At the r2SCAN meta-GGA level, tetragonal Ir₃RuLa₂As₄ in #115 shows an Im ε_inter at ħω = 3 eV of 12 and an Im ε_inter at ħω = 5 eV of 10. According to r2SCAN meta-GGA, orthorhombic SrBaSi₂ in #26 has an Im ε_inter at ħω = 0.5 eV of 9.9, an Im ε_inter at ħω = 0.75 eV of 11, an Im ε_inter at ħω = 1 eV of 15, an Im ε_inter at ħω = 1.25 eV of 10, an Im ε_inter at ħω = 1.5 eV of 7.5 and an Im ε_inter at ħω = 2 eV of 14. At the r2SCAN meta-GGA level, La4NiCu3 in Pm shows an Im ε_inter at ħω = 3 eV of 10 and an Im ε_inter at ħω = 5 eV of 5.3. At the r2SCAN meta-GGA level, orthorhombic Al₃PtZr₃ in #63 shows an Im ε_inter at ħω = 3 eV of 12 and an Im ε_inter at ħω = 5 eV of 9.4.